Hf₂CN [R3m] | DFT (PBEsol) | phonon-limited resistivity at 300 K 15.6 μΩ cm
L12 ScGa3 [Pm-3m] | r2SCAN meta-GGA | phonon-limited resistivity at 300 K 12.8 μΩ cm